Computed values

In the lab, Cr3Se4 (C2/m) shows an ordered moment of 4 μB (for Cr, 4.2 K, Cr I site). Within PBE, monoclinic Cr3Se4 (C2/m) is found to have a near-Fermi-level density of states (DOS, window half-width ≈ 0.2 eV) of 0.329 states/eV per atom, a spin polarisation near the Fermi level of 78.37 % and a largest on-site spin moment of 3.374 Bohr magnetons. NaAlSi (P4/nmm, tetragonal) (+2.25% biaxial strain parallel to (001), zero out-of-plane strain) was studied in PET-OMat-S (machine-learned potential), where its strain energy E<sub>s</sub> equals 6.608 meV per atom and its average in-plane stress (σ<sub>xx</sub> + σ<sub>yy</sub>)/2 (tensile > 0) equals 2.158 GPa. SrPt<sub>2</sub> (Fd-3m, cubic) (at the lattice parameters of BaPt<sub>2</sub>) was studied in PBEsol, where its near-Fermi-level density of states (DOS, window half-width ≈ 0.2 eV) equals 0.689 states/eV per atom, its Voigt–Reuss–Hill shear modulus equals 48.24 GPa, its E<sub>VRH</sub> equals 125.4 GPa, its second-order elastic constant C<sub>11</sub> equals 156.9 GPa, its second-order elastic constant C<sub>12</sub> equals 78.31 GPa and its second-order elastic constant C<sub>44</sub> equals 55.31 GPa. Within PET-OMAD-S+D3(BJ) (machine-learned potential), WMoS<sub>2</sub>Se<sub>2</sub> (P-6m2, hexagonal) ((0001) biaxial strain, ε = +0.5%) (remark: without LO-TO splitting) is found to have a highest optical phonon frequency at Γ of 449 cm-1.